DFT results

orthorhombic potassium lanthanum telluride KLa4Te5 [Immm] was studied in r²SCAN+rVV10, where its bare plasma frequency ω_pl equals 3.06 eV, its v_F,rms equals 5.19 ×10⁵ m/s, its product of resistivity and mean free path equals 28.5 ×10⁻¹⁶ Ω m², its ω_p,min equals 1.92 eV, its max. plasma freq. equals 3.71 eV and its resistivity–mean free path product along the best axis equals 21.4 ×10⁻¹⁶ Ω m².
trigonal strontium erbium neptunium oxide SrErNpO6 [P-31c] was studied in r²SCAN, where its atomic volume equals 16.0 Å3/atom.
garnet-type Sc2Li3Na3F12 was studied in HSE, where its theoretical bandgap equals 9.41 eV.
cubic radium magnesium plutonium oxide Ra2MgPuO6 [Fm-3m] was studied in r²SCAN+U, where its highest spin moment in any atom-centred sphere equals 2.14 μB.
Li5(PO4)F2 [Amm2] was studied in r²SCAN, where its E_form equals -2.74 eV per atom.
Within r²SCAN, monoclinic intermetallic La3Zn2In4 [C2/m] (remark: metallic, and in good metals electrons carry most of the heat) is found to have a bulk modulus divided by modulus of rigidity of 1.58, a longitudinal wave velocity of 3.93 km s⁻¹, a shear sound velocity of 2.30 km s⁻¹, a v_m of 2.55 km s⁻¹, a Debye temperature of 253 K and a minimal lattice thermal conductivity (k_min) of 0.53 W m⁻¹ K⁻¹.
rhombohedral potassium sodium cadmium chloride K3Na3CdCl8 [R-3m] was studied in r²SCAN+rVV10 shifted to the HSE06 gap, where its threshold energy for direct absorption of 1 per micrometer equals 5.81 eV, its theoretical onset energy in excess of the band gap E_g equals 0.24 eV, its threshold energy for direct absorption of 10 per micrometer equals 6.46 eV, its absorption coefficient at 589 nm from direct transitions equals 0.00 per μm and its maximum theoretical PV efficiency for a 0.5-micrometer-thick absorber (direct absorption only) equals 0.0 %.
orthorhombic intermetallic Nb2Co2Ni [Immm] was studied in r²SCAN, where its principal component of the electric field gradient at the niobium site equals -1.78 ×10²¹ V/m², its niobium electric field gradient (EFG) asymmetry parameter equals 0.28, its size of the Nb NMR quadrupolar coupling C_Q equals 13.8 MHz, its highest NQR transition frequency for Nb equals 2.28 MHz, its principal component of the electric field gradient at the cobalt site equals -0.90 ×10²¹ V/m² and its cobalt electric field gradient (EFG) asymmetry parameter equals 0.75.
Within r²SCAN shifted to the HSE06 gap with spin–orbit coupling, LiPaN2 [I41/amd] is found to have a n_o(589 nm) of 2.73 and a refractive index n_c at 589 nm of 2.82.
Within r²SCAN, tetragonal intermetallic ScHfZnAl [P4mm] is found to have a net spin moment μ_S from a spin-orbit calculation of 0.14 μB per formula unit.
tetragonal intermetallic SrMg9Ag2 [I41/amd] was studied in r²SCAN, where its average atomic basin volume of strontium from Bader analysis equals 23.8 Å3, its average atomic basin volume of magnesium from Bader analysis equals 15.6 Å3 and its average atomic basin volume of silver from Bader analysis equals 58.6 Å3.
monoclinic CoSc2GeSi [C2/m] was studied in r²SCAN, where its ρλ along the worst axis equals 51.1 ×10⁻¹⁶ Ω m².
Within r²SCAN, V4GaC2As [P-6m2] (remark: metallic, and in good metals electrons carry most of the heat) is found to have a Wiedemann–Franz estimate of κ_e at T = 300 K of 22 W m⁻¹ K⁻¹, a bulk modulus divided by modulus of rigidity of 1.54, a longitudinal wave velocity of 7.49 km s⁻¹, a shear sound velocity of 4.42 km s⁻¹, a v_m of 4.89 km s⁻¹, a Debye temperature of 640 K and a minimal lattice thermal conductivity (k_min) of 1.8 W m⁻¹ K⁻¹.
monoclinic C19H17BrO2 [P21] was studied in r²SCAN+rVV10, where its bromine 4p occupation number per atom equals 5.0 and its band center ε_4p − E_VBM of occupied Br states equals -2.06 eV.
orthorhombic magnesium protactinium oxide MgPa2O6 [Pnnm] was studied in r²SCAN shifted to the HSE06 gap, where its threshold energy for direct absorption of 1 per micrometer equals 4.98 eV, its theoretical onset energy in excess of the band gap E_g equals 0.27 eV, its threshold energy for direct absorption of 10 per micrometer equals 5.31 eV, its absorption coefficient at 589 nm from direct transitions equals 0.00 per μm and its maximum theoretical PV efficiency for a 0.5-micrometer-thick absorber (direct absorption only) equals 0.0 %.
Within r²SCAN+rVV10, triclinic C26H24CoN10O4S4 [P-1] is found to have an electron density-of-states effective mass of 7.6 m₀, an effective density of states for electrons at T = 300 K of 5.3e+20 cm⁻³, a separation between the lowest conduction band and the next one of the same spin of 0.06 eV, an energy separation to the opposite-spin conduction band minimum of 0.00 eV, a hole effective mass m_p* of 13 m₀ and a DOS effective mass m*_DOS (holes) of 4.6 m₀.
KHCO2 [Cmcm] was studied in r²SCAN shifted to the HSE06 gap, where its refractive index for 589 nm light polarised parallel to the a-axis equals 1.64, its index of refraction for b-polarized light (589 nm) equals 1.49 and its refractive index n_c at 589 nm equals 1.41.
Within r²SCAN shifted to the HSE06 gap, monoclinic KNbO8P2 [P21/c] is found to have a static refractive index n(0) of 1.66, an electronic part of the relative permittivity (ε_el) of 2.77, a refractive index n (λ = 589 nm) of 1.69, a double refraction at long wavelengths of 0.052, a birefringence at a wavelength of 589 nm of 0.053 and an Abbe's number of 41.
tetragonal intermetallic SrScPt2Ga [I-4m2] was studied in r²SCAN, where its theoretical bandgap equals 0.00 eV.
Within r²SCAN, Ba2GaGe [P21/m] is found to have an average atomic basin volume of barium from Bader analysis of 32.5 Å3, an average atomic basin volume of gallium from Bader analysis of 34.3 Å3 and an average atomic basin volume of germanium from Bader analysis of 38.1 Å3.
Within r²SCAN+rVV10, KBeVTe3 [P21/m] is found to have an E_form of -0.70 eV per atom.
Within r²SCAN, CsCl-type ZnNd is found to have a DOS(E_F) of 1.05 per eV per atom.
Within r²SCAN, monoclinic lithium neodymium holmium selenide Li3NdHo2Se6 [C2/m] is found to have an electron density-of-states effective mass of 1.2 m₀, an effective density of states for electrons at T = 300 K of 3.1e+19 cm⁻³, an energy offset of the second conduction band from the first of 0.53 eV, a hole effective mass m_p* of 0.76 m₀, a DOS effective mass m*_DOS (holes) of 2.0 m₀ and a 300 K effective density of valence-band states N_V of 7.1e+19 cm⁻³.
cubic intermetallic Mg3Pt2In [Fd-3m] was studied in r²SCAN, where its 450 nm reflectance equals 54 %, its 550 nm reflectance equals 65 %, its 633 nm reflectance equals 65 % and its 650 nm reflectance equals 65 %.